At the DFT (PBEsol) level, monoclinic Na4Zn2TiSnS2Se6 (Cm) shows a ΔH_mix relative to Na2ZnSnSSe3 (Cm) and Na2ZnTiSSe3 (Cm) of 0.256 meV per atom.